{"compound": "SrZn2Al5 (010) surface", "space_group": "Immm", "system": "11.0 Å thick", "method": "HSE", "theoretical band gap [eV]": 0.0}
{"compound": "Y2NiGe6", "space_group": "Amm2", "system": "(010) surface, 5.9 Å film", "method": "r²SCAN+SOC", "DOS near E_F (about ±0.2 eV) [states/eV per atom]": 0.503}
{"compound": "ordered Mg0.2Zn0.8Zr (101) surface", "space_group": "P4/mmm", "system": "13.0 Å thick", "method": "GGA-PBEsol", "E_vac − E_F [eV]": 3.9}
{"compound": "SrBe2PAs (100) surface", "space_group": "I4mm", "system": "3.7 Å thick", "method": "HSE", "remark": "doubtful: it includes the strain energy of another functional's geometry", "specific surface energy [J/m²]": 0.6}
{"compound": "HfB12", "space_group": "Fm-3m", "system": "gallium dopant on a boron site (Ga(B)), 8.33% Ga substitution", "method": "r²SCAN+rVV10+SOC", "DOS near E_F (about ±0.4 eV) [states/eV per atom]": 0.115}
{"compound": "ZrFe6Ge6", "space_group": "P6/mmm", "system": "neutral Fe vacancy, 39-atom cell, from the pure elements", "method": "r²SCAN", "remark": "not the ground state; doubtful: it includes the strain energy of another functional's geometry", "E_f [eV]": 0.7}
{"compound": "BaSrIn (110) surface", "space_group": "F-43m", "system": "11.5 Å thick", "method": "GGA-PBEsol", "specific surface energy [J/m²]": 0.4}
{"compound": "Ta2Rh3 (010) surface", "space_group": "Fdd2", "system": "13.1 Å thick", "method": "DFT-LDA", "theoretical band gap [eV]": 0.0}
{"compound": "Co3PdNi2", "space_group": "P3m1", "method": "HSE", "highest spin magnetic moment among all atomic sites [μB]": 2.185}
{"compound": "KNa2P", "space_group": "Pmmn", "system": "neutral interstitial helium atom (He(i)), vs. pure elements, 32 atoms/cell", "method": "GGA-PBEsol", "E_f [eV]": 0.3}
{"compound": "ordered Mg0.25Zn0.75WN2", "space_group": "C2/m", "method": "PET-OMAD-S (machine-learned potential)", "volume per atom [Å³ per atom]": 10}
{"compound": "GeBiTe3", "space_group": "P-31m", "system": "lead dopant on a bismuth site (Pb(Bi)), 1-in-6 replacement", "method": "HSE06+D3(BJ)", "remark": "doubtful: it includes the strain energy of another functional's geometry", "substitution energy E_sub [eV]": 0.1}